DFT results

We ran hybrid DFT (HSE06) on an isolated sheet of Hf6S10TeSe (remark: doubtful: it includes the strain energy of another functional's geometry) and found that its alloy formation energy referenced to the corresponding Hf3S5Se and Hf3S5Te sheets is -1.040 meV atom⁻¹.